Computed values

| Compound | Functional | Remark | Result |
|---|---|---|---|
| Lu on amorphous SiO2 | r2SCAN with HSE06 band edges | a learned potential made the glass; doubtful | Schottky barrier to the valence band 5.94 eV |
| a-ZrO₂/GaPb interface | r2SCAN with HSE06 band edges | a learned potential made the glass; doubtful | Schottky barrier to the valence band 3.81 eV |
| a-SiO₂/Ni₃Cu interface | r2SCAN with HSE06 band edges | a learned potential made the glass; doubtful | Schottky barrier to the valence band 4.99 eV |
| monolayer PbI2 on Al(111) | r2SCAN+rVV10 with HSE06 band edges | this method failed a lab check: a barrier's change between two contacts, against spectra | Schottky barrier to the valence band 2.66 eV |
| a-HfO₂/Nb interface | r2SCAN with HSE06 band edges | a learned potential made the glass; doubtful | Schottky barrier to the valence band 4.13 eV |
| a-HfO₂/ScY interface | r2SCAN with HSE06 band edges | a learned potential made the glass; doubtful | Schottky barrier to the valence band 4.58 eV |
| a-Al₂O₃/Ta₃Lu interface | r2SCAN with HSE06 band edges | a learned potential made the glass; doubtful | Schottky barrier to the valence band 4.89 eV |
| a-Sc₂Zr₂O₇ gate dielectric on GaN | r2SCAN with hybrid band edges | a learned potential made the glass | valence-edge offset (hole barrier) 1.02 eV |